Simulation summary

* SrInAs (Pnma): r2SCAN+rVV10 enthalpy of formation -0.9 eV/atom
* Bi2Sn2S5 (Pnma): rev-vdW-DF2 cell volume per atom 25 Å³ per atom
* Pb2Ga2S5 (Pna21): r2SCAN lattice thermal conductivity along the a axis at room temperature from the Boltzmann transport equation with r2SCAN 0.74 W/(m·K), lattice thermal conductivity along the b axis at room temperature (BTE, r2SCAN) 0.97 W/(m·K), c-axis lattice thermal conductivity at room temperature from the Boltzmann transport equation with r2SCAN 1.08 W/(m·K), phonon MFP at 50% of cumulative κ_L at room temperature from the Boltzmann transport equation with r2SCAN 28.4 nm, isotropic average of the lattice thermal conductivity tensor at room temperature without isotopic disorder (phonon Boltzmann equation, r2SCAN meta-GGA) 0.94 W/(m·K), four-phonon scattering fraction for heat-carrying modes at room temperature from the Boltzmann transport equation with r2SCAN 12.3 %
* MgMnTiO4 (Imma): r2SCAN TDDFT absorption depth at 30.4 nm 16.5 nm, TDDFT absorption depth at 58.4 nm 9.3 nm, R(30.4 nm) from TDDFT 0.66 %, R(58.4 nm) from TDDFT 6.6 %